Sn4MnTe2Se3 [Cm]
functional: HSE06
remark: doubtful: it includes the strain energy of another functional's geometry
alloy formation enthalpy from the I4 parent compounds MnSn4Te5 and MnSn4Se5: 18.59 meV per atom